Computed values

Compound, Symmetry, System, Theory, Work function [eV]
AlCuCoTa, "F-43m, #216", "(110) facet, 10.5-Å-thick slab", OFR2, 4.7
Zr2Ru3PdSi3, Amm2, "(110) surface, 5.3 Å film", DFT (r2SCAN), 3.9
InPdGd, "P-62m, #189", "(10-10) facet, 6.6-Å-thick slab", DFT (r2SCAN), 3.3
SiTe, "P-3m1, #164", "sheet, 1-layer slab", r2SCAN+rVV10, 3.8
PtCo2Fe3, "P-3m1, #164", "(10-10) facet, 14.0-Å-thick slab", DFT (PBEsol), 4.5
Ti4MoNi, P4/mmm, "(110) surface, 4.4 Å film", DFT (r2SCAN), 4.2
Zn6Ag3Au2, -, "(001) film, slab thickness of about 10 Å, surface indexed in the ordered cell", DFT (LDA), 4.9
Zn5ZrMg4, "P4/mmm, #123", "(110) facet, 4.5-Å-thick slab", DFT (r2SCAN), 3.6
Ga6LaCa2, "P6/mmm, #191", "(10-10) facet, 12.7-Å-thick slab", DFT (r2SCAN), 4.1
Cu2Ir3, "R-3m, #166", "(0001) facet, 10.7-Å-thick slab", r2SCAN+SOC, 5.7
AlGd, -, "(110) film, ~8 Å thick", DFT (r2SCAN), 3.6
TiTa8, I4/mmm, "(110) surface, 13.9 Å film", vdW-DF, 4.3